We ran r²SCAN on orthorhombic Zr₂YF₁₁(112) (Ibam, No. 72) (outermost layer half a layer of F, subsurface F, from the bulk band edges) and found that its E_vac − E_VBM is 10.95 eV. We ran HSE06 on 2H-cuprous chromite(112̄0) (outermost layer CuCrO₂, subsurface CuCrO₂, from the bulk band edges) and found that its electron affinity χ is 2.00 eV. When monoclinic NpS₂Cl₂ (C2/m, No. 12) is calculated with r2SCAN+rVV10, the monolayer EA is 5.32 eV, the vertical distance between the top and bottom atoms of a layer is 4.04 Å, the stacking period per layer in the parent crystal is 6.11 Å and the distance of closest approach between atoms of different layers is 3.36 Å. We ran r²SCAN on hexagonal Sn₂PtLa₆(101̄0) (P6̄2m, No. 189) (outermost layer La, subsurface Sn and La) and found that its workfunction is 2.72 eV. We ran r²SCAN on rhombohedral IrCa₃O₆(011̄2) (R3̄, No. 148) (outermost layer CaO₂, subsurface Ca, from the bulk band edges) and found that its electron affinity χ is 3.37 eV. We ran HSE06 on monoclinic AgSiTeO₆(110) (C2/c, No. 15) (outermost layer Si, subsurface 2 O (out of TeO₂), O, O, Te (out of TeO₂) and Ag₂O₄, from the bulk band edges) and found that its electron affinity χ is 5.10 eV. We ran r2SCAN with HSE06 band edges on a fluorine vacancy in orthorhombic GaMgF₅ (C222₁, No. 20) (Wyckoff 8c, x = 0.2, y = 0.1, z = 1.0) (remark: further charges may be stable) and found that its (+1/0) thermodynamic transition level above the valence band edge is 6.20 eV, its (+1/0) thermodynamic transition level below the conduction band edge is 2.14 eV, its (0/-1) thermodynamic transition level above the valence band edge is 6.42 eV and its (0/-1) thermodynamic transition level below the conduction band edge is 1.91 eV. When europium incorporated on the silver sublattice in 2H delafossite silver aluminate is calculated with r2SCAN with HSE06 band edges (remark: further charges may be stable), the E_ZPL (electron capture, initial charge +2) is 1.65 eV, the relaxation energy for electron capture in charge state +2 is 0.32 eV, the ⟨ħω⟩ (e⁻ capture, initial q = +2) is 75 meV, the HR factor S, lower limit (e⁻ capture, charge state +2) is 4.2, the classical activation energy for non-radiative electron capture by a centre of charge +2 is 1.39 eV and the luminescence peak if a centre of charge +2 captures an electron radiatively is 1.33 eV.